First-principles data

[optB86b-vdW] an antiparallel bilayer of PtS2 in AbC CbA stacking, at -4% biaxial strain, sites lettered from the bottom, anions in capitals (remark: not checked against measurements; sensitive to the choice of valence shells): energy relative to AbC AcB stacking = 80.31 meV per unit cell, interlayer spacing between the facing atomic planes = 3.664 Å